First-principles data

1. MoO$_2$F$_2$(ads) → MoO$_2$F(ads) + F(ads) on the Mo(110) surface: harmonic transition-state theory on r²SCAN+rVV10//rev-vdW-DF2 (remark: the same calculation in rev-vdW-DF2 missed its lab check on barriers; the saddle has no imaginary mode on a rigid slab; it probably has a faster way to split) log10 k$_{fwd}$ (s⁻¹) at 200 °C 8.5, log10 k$_{fwd}$ (s⁻¹) at 300 °C 9.3, log10 k$_{fwd}$ (s⁻¹) at 400 °C 9.9, log10 of the reverse rate constant in s⁻¹ at 300 °C, per site at unit coverages 5.4, reactive sticking coefficient at 300 °C (log10) 0.0
2. reaction Ni(acac)* + H* → Ni* + Hacac* on Ni(111), Hacac: acetylacetone (enol), acac: acetylacetonate: harmonic transition-state theory on optB88-vdW//rev-vdW-DF2 (remark: the same calculation in rev-vdW-DF2 missed its lab check on barriers; the saddle is only one stage's, and another may be higher; DFT didn't follow the whole path) log10 of the forward rate constant in s⁻¹ at 200 °C, per site at unit coverages -3.5, log10 of the forward rate constant in s⁻¹ at 300 °C, per site at unit coverages -0.9, log10 of the forward rate constant in s⁻¹ at 400 °C, per site at unit coverages 1.0, log10 of the reverse rate constant in s⁻¹ at 300 °C, per site at unit coverages 8.9
3. CHCHCCCH(ads) → CHCHCCC(ads) + H(ads) on NiSi(111) with mixed Ni/Si termination: harmonic transition-state theory on RPBE//rev-vdW-DF2 log10 k$_{fwd}$ (s⁻¹) at 200 °C -6.6, log10 k$_{fwd}$ (s⁻¹) at 300 °C -3.0, log10 k$_{fwd}$ (s⁻¹) at 400 °C -0.5, log10 of the reverse rate constant in s⁻¹ at 300 °C, per site at unit coverages 1.6
4. MoO(OH)Br$_2$* → MoO$_2$Br$_2$* + H* on the Si-terminated (10$\bar{1}$1) surface of hexagonal MoSi$_2$: harmonic transition-state theory on optB88-vdW//rev-vdW-DF2 (remark: the same calculation in rev-vdW-DF2 missed its lab check on barriers) log10 k$_{fwd}$ (s⁻¹) at 200 °C 6.5, log10 k$_{fwd}$ (s⁻¹) at 300 °C 7.7, log10 k$_{fwd}$ (s⁻¹) at 400 °C 8.4, log10 of the reverse rate constant in s⁻¹ at 300 °C, per site at unit coverages 1.3
5. carbon-depositing step CCHC(C)CH(C)O* → CCHC(C)CHO* + C* on the (10$\bar{1}$1) face of ruthenium: harmonic transition-state theory on RPBE//rev-vdW-DF2 log10 k$_{fwd}$ (s⁻¹) at 200 °C 9.0, log10 k$_{fwd}$ (s⁻¹) at 300 °C 9.8, log10 k$_{fwd}$ (s⁻¹) at 400 °C 10.4, log10 of the reverse rate constant in s⁻¹ at 300 °C, per site at unit coverages -1.6
6. reaction Ti(N(CH3)2)2* → Ti(N(CH3)2)* + N(CH3)2* on Si/Ti-terminated Ti5Si3(0001): harmonic transition-state theory on r²SCAN+rVV10//rev-vdW-DF2 (remark: the same calculation in rev-vdW-DF2 missed its lab check on barriers; run without spin, with rev-vdW-DF2's change with spin added; the program warned about an electronic state) log10 k$_{fwd}$ (s⁻¹) at 200 °C 4.8, log10 k$_{fwd}$ (s⁻¹) at 300 °C 6.2, log10 k$_{fwd}$ (s⁻¹) at 400 °C 7.2, log10 of the reverse rate constant in s⁻¹ at 300 °C, per site at unit coverages 6.4
7. surface reaction RhCl₃(ads) + H(ads) → RhCl₂(ads) + HCl(ads) on the Si-terminated (011) surface of MnP-type RhSi (lattice parameters b < a < c): harmonic transition-state theory on optB88-vdW//rev-vdW-DF2 (remark: the same calculation in rev-vdW-DF2 missed its lab check on barriers; the saddle is only one stage's, and another may be higher; DFT didn't follow the whole path) log10 of the forward rate constant in s⁻¹ at 200 °C, per site at unit coverages 4.4, log10 of the forward rate constant in s⁻¹ at 300 °C, per site at unit coverages 6.0, log10 of the forward rate constant in s⁻¹ at 400 °C, per site at unit coverages 7.1, log10 of the reverse rate constant in s⁻¹ at 300 °C, per site at unit coverages 9.4
8. C$_2$H$_5$(ads) → CH$_3$CH(ads) + H(ads) on the Rh(211) surface: harmonic transition-state theory on r²SCAN+rVV10//rev-vdW-DF2 (remark: the same calculation in rev-vdW-DF2 missed its lab check on barriers; the slab's lower magnetic state isn't used) log10 k$_{fwd}$ (s⁻¹) at 200 °C 10.5, log10 k$_{fwd}$ (s⁻¹) at 300 °C 10.9, log10 k$_{fwd}$ (s⁻¹) at 400 °C 11.3, log10 of the reverse rate constant in s⁻¹ at 300 °C, per site at unit coverages 8.0
9. AlH$_2$(ads) → AlH(ads) + H(ads) on NiAl(110) with mixed Al/Ni termination: harmonic transition-state theory on RPBE//rev-vdW-DF2 log10 k$_{fwd}$ (s⁻¹) at 200 °C 12.2, log10 k$_{fwd}$ (s⁻¹) at 300 °C 12.4, log10 k$_{fwd}$ (s⁻¹) at 400 °C 12.5, log10 of the reverse rate constant in s⁻¹ at 300 °C, per site at unit coverages 11.5
10. splitting of surface-bound Al(CH$_3$CH(CH$_2$)CH$_3$) into Al and CH$_3$CH(CH$_2$)CH$_3$ adsorbates on an Al$_3$Ta(110) slab terminated by a layer of aluminum: harmonic transition-state theory on optB88-vdW//rev-vdW-DF2 (remark: the same calculation in rev-vdW-DF2 missed its lab check on barriers) log10 k$_{fwd}$ (s⁻¹) at 200 °C 6.1, log10 k$_{fwd}$ (s⁻¹) at 300 °C 7.3, log10 k$_{fwd}$ (s⁻¹) at 400 °C 8.1, log10 of the reverse rate constant in s⁻¹ at 300 °C, per site at unit coverages 6.4
11. CH$_2$CCHC(CH$_2$)OH(ads) → CH$_2$CCHC(CH$_2$)O(ads) + H(ads) on Si-terminated PtSi(011) (axes b < a < c): harmonic transition-state theory on RPBE//rev-vdW-DF2 (remark: the barrier may be too low, as DFT didn't follow the whole path) log10 k$_{fwd}$ (s⁻¹) at 200 °C 3.3, log10 k$_{fwd}$ (s⁻¹) at 300 °C 4.6, log10 k$_{fwd}$ (s⁻¹) at 400 °C 5.6, log10 of the reverse rate constant in s⁻¹ at 300 °C, per site at unit coverages -2.0, reactive sticking coefficient at 300 °C (log10) 0.0
12. the reaction AlBrCl2* → AlCl2* + Br* on Al/Sc-terminated Al3Sc(111): harmonic transition-state theory on RPBE//rev-vdW-DF2 log10 k$_{fwd}$ (s⁻¹) at 200 °C 11.3, log10 k$_{fwd}$ (s⁻¹) at 300 °C 11.6, log10 k$_{fwd}$ (s⁻¹) at 400 °C 11.7, log10 of the reverse rate constant in s⁻¹ at 300 °C, per site at unit coverages 9.5, reactive sticking coefficient at 300 °C (log10) 0.0
13. reaction H2* → 2 H* on Si-terminated C54-TiSi2(111): harmonic transition-state theory on optB88-vdW//rev-vdW-DF2 (remark: the same calculation in rev-vdW-DF2 missed its lab check on barriers; DFT didn't follow the whole path) log10 k$_{fwd}$ (s⁻¹) at 200 °C 6.7, log10 k$_{fwd}$ (s⁻¹) at 300 °C 7.1, log10 k$_{fwd}$ (s⁻¹) at 400 °C 7.4, log10 of the reverse rate constant in s⁻¹ at 300 °C, per site at unit coverages 7.0, reactive sticking coefficient at 300 °C (log10) -4.1
14. reaction of adsorbed NH$_3$ with adsorbed I to give adsorbed NH$_2$ and HI on silicon-terminated IrSi(011) (lattice constants b < a < c): harmonic transition-state theory on optB88-vdW//rev-vdW-DF2 (remark: the same calculation in rev-vdW-DF2 missed its lab check on barriers) log10 of the forward rate constant in s⁻¹ at 200 °C, per site at unit coverages -0.7, log10 of the forward rate constant in s⁻¹ at 300 °C, per site at unit coverages 1.8, log10 of the forward rate constant in s⁻¹ at 400 °C, per site at unit coverages 3.5, log10 of the reverse rate constant in s⁻¹ at 300 °C, per site at unit coverages 10.9
15. splitting of WO$_2$(CH$_3$)Cl* into co-products WO$_2$Cl* and CH$_3$* on the (110) face of tungsten: harmonic transition-state theory on r²SCAN+rVV10//rev-vdW-DF2 (remark: the same calculation in rev-vdW-DF2 missed its lab check on barriers; an earlier saddle may be higher; the saddle is mainly another motion than the bond's breaking) log10 k$_{fwd}$ (s⁻¹) at 200 °C 7.5, log10 k$_{fwd}$ (s⁻¹) at 300 °C 8.3, log10 k$_{fwd}$ (s⁻¹) at 400 °C 8.8, log10 of the reverse rate constant in s⁻¹ at 300 °C, per site at unit coverages 2.5
16. elementary step AlH$_2$(N(CH$_3$)$_3$)* → AlH(N(CH$_3$)$_3$)* + H* over the Al-terminated Al$_3$Ti(110) slab: harmonic transition-state theory on RPBE//rev-vdW-DF2 log10 k$_{fwd}$ (s⁻¹) at 200 °C 8.3, log10 k$_{fwd}$ (s⁻¹) at 300 °C 9.2, log10 k$_{fwd}$ (s⁻¹) at 400 °C 9.8, log10 of the reverse rate constant in s⁻¹ at 300 °C, per site at unit coverages 10.9
17. dissociation of adsorbed SiCH₃ into adsorbed CH₃ and Si on Co/Si-terminated CoSi(100): harmonic transition-state theory on r²SCAN+rVV10//rev-vdW-DF2 (remark: the same calculation in rev-vdW-DF2 missed its lab check on barriers; the slab's lower magnetic state isn't used) log10 k$_{fwd}$ (s⁻¹) at 200 °C 1.5, log10 k$_{fwd}$ (s⁻¹) at 300 °C 3.4, log10 k$_{fwd}$ (s⁻¹) at 400 °C 4.8, log10 of the reverse rate constant in s⁻¹ at 300 °C, per site at unit coverages 5.8
18. elementary step N$_2$H$_4$* → NH$_2$NH* + H* on the N-terminated (10$\bar{1}$1) surface of ε-phase TaN: harmonic transition-state theory on RPBE//rev-vdW-DF2 log10 k$_{fwd}$ (s⁻¹) at 200 °C 9.6, log10 k$_{fwd}$ (s⁻¹) at 300 °C 10.3, log10 k$_{fwd}$ (s⁻¹) at 400 °C 10.7, log10 of the reverse rate constant in s⁻¹ at 300 °C, per site at unit coverages -1.9, reactive sticking coefficient at 300 °C (log10) 0.0
19. reaction hfac* + O* → CF3C(O)CC(CF3)O* + OH* on Ir(111), hfac: hexafluoroacetylacetonate: harmonic transition-state theory on RPBE//rev-vdW-DF2 log10 of the forward rate constant in s⁻¹ at 200 °C, per site at unit coverages 6.8, log10 of the forward rate constant in s⁻¹ at 300 °C, per site at unit coverages 8.0, log10 of the forward rate constant in s⁻¹ at 400 °C, per site at unit coverages 8.9, log10 of the reverse rate constant in s⁻¹ at 300 °C, per site at unit coverages 5.2
20. the reaction AlCpCl* → Al(Cp)* + Cl* on Al-terminated RuAl(100): harmonic transition-state theory on r²SCAN+rVV10//rev-vdW-DF2 (remark: the same calculation in rev-vdW-DF2 missed its lab check on barriers) log10 k$_{fwd}$ (s⁻¹) at 200 °C 8.6, log10 k$_{fwd}$ (s⁻¹) at 300 °C 9.7, log10 k$_{fwd}$ (s⁻¹) at 400 °C 10.2
21. CH$_3$CHCH(ads) → CH$_3$CCH(ads) + H(ads) on CoSi$_2$(110) with mixed Co/Si termination: harmonic transition-state theory on optB88-vdW//rev-vdW-DF2 (remark: the same calculation in rev-vdW-DF2 missed its lab check on barriers) log10 k$_{fwd}$ (s⁻¹) at 200 °C 4.8, log10 k$_{fwd}$ (s⁻¹) at 300 °C 6.1, log10 k$_{fwd}$ (s⁻¹) at 400 °C 7.1, log10 of the reverse rate constant in s⁻¹ at 300 °C, per site at unit coverages 7.2
22. SiClOH* → OH* + SiCl* on Si-terminated Mo$_3$Si(110): harmonic transition-state theory on optB88-vdW//rev-vdW-DF2 (remark: the same calculation in rev-vdW-DF2 missed its lab check on barriers) log10 k$_{fwd}$ (s⁻¹) at 200 °C 8.3, log10 k$_{fwd}$ (s⁻¹) at 300 °C 9.1, log10 k$_{fwd}$ (s⁻¹) at 400 °C 9.7, log10 of the reverse rate constant in s⁻¹ at 300 °C, per site at unit coverages 10.0
23. the reaction Rh(Me-amd)(CO)2* → Rh(Me-amd)(CO)* + CO* on Al/Rh-terminated RhAl(110), Me-amd: N,N'-dimethylacetamidinate: harmonic transition-state theory on optB88-vdW//rev-vdW-DF2 (remark: the same calculation in rev-vdW-DF2 missed its lab check on barriers) log10 k$_{fwd}$ (s⁻¹) at 200 °C 8.0, log10 k$_{fwd}$ (s⁻¹) at 300 °C 9.0, log10 k$_{fwd}$ (s⁻¹) at 400 °C 9.7, log10 of the reverse rate constant in s⁻¹ at 300 °C, per site at unit coverages 3.1, reactive sticking coefficient at 300 °C (log10) 0.0